- YSc2Ir [Pnma]: r²SCAN net magnetic moment μ 0.07 μB/atom
- ZrPdGa [P63/mmc]: r²SCAN net magnetic moment μ 0.00 μB/atom
- Ca2CrVO6 [P21/c]: r²SCAN+U net magnetic moment μ 0.00 μB/atom
- CsBa2MoF8 [P2/m]: r²SCAN+U net magnetic moment μ 0.00 μB/atom
- LaMnGe3 [Cmmm]: r²SCAN net magnetic moment μ 0.00 μB/atom
- Sc2Co2Zn15 [R-3m]: r²SCAN net magnetic moment μ 0.00 μB/atom
- Mn2CoSn3 [Cmmm]: r²SCAN net magnetic moment μ 1.34 μB/atom
- NiTaO(PO4)2 [Pnma]: r²SCAN+U net magnetic moment μ 0.00 μB/atom
- CaFe4Sb12 [Im-3]: r²SCAN net magnetic moment μ 0.00 μB/atom
- Pb2CeCrO6 [P21/c]: r²SCAN+U net magnetic moment μ 0.20 μB/atom
- Co7Ge [Pmm2]: r²SCAN net magnetic moment μ 1.50 μB/atom
- CeP2 [Cc]: r²SCAN net magnetic moment μ 0.33 μB/atom
- TiV3Se8 [R-3m]: r²SCAN+rVV10 net magnetic moment μ 0.29 μB/atom
- RaNp2F11 [Ibam]: r²SCAN+U net magnetic moment μ 0.36 μB/atom
- RbCuCrF6 [C2]: r²SCAN+U net magnetic moment μ 0.00 μB/atom
- Zr2Fe2RhIrAl2 [P-4m2]: r²SCAN net magnetic moment μ 0.00 μB/atom